Formula  System  Functional  Remark  C_Q (e²qQ/h) of ⁷¹Ga [MHz]
low-density amorphous InGaZnO<sub>4</sub> (5.24 g/cm³)  Ga atom (bonded to 4 O; 3.39 Å from the defect) at an O vacancy (charge +2; the missing O was bonded to 2 In and 2 Zn; nearest metals In at 2.0 Å, Zn at 2.2 Å, Zn at 2.3 Å, Ga at 3.4 Å and Ga at 3.8 Å)  HSE06 on r²SCAN geometries  such values missed their lab check; a learned potential made the glass; includes a lasting rearrangement of the glass  25.9